A Ga atom (bonded to 4 O; 3.77 Å from the defect) at an O vacancy holding one H (charge -1; as H on metal; the missing O was bonded to 2 Ga and 2 Zn; nearest metals Ga at 1.8 Å, Zn at 2.5 Å, Ga at 2.9 Å, In at 3.3 Å and Zn at 3.5 Å) in low-density non-crystalline InGaZnO4 (mass density 5.24 g/cm³) was studied in DFT-r2SCAN (remark: not checked against measurements; a learned potential made the glass; it may ionize in a larger cell; metals trap two of the electrons, and in HSE06 such forms are almost never as stable as charge +1; includes a lasting rearrangement of the glass; without the cell's charged background, about 0.2 eV higher per unit of positive charge; with the core hole its sign may differ), where its initial-state gallium 1s core-electron binding energy minus its mean value in the film without defects equals -0.55 eV and its initial-state contribution to the Ga 1s binding energy shift, referenced to the same atom with no defect present equals -0.22 eV.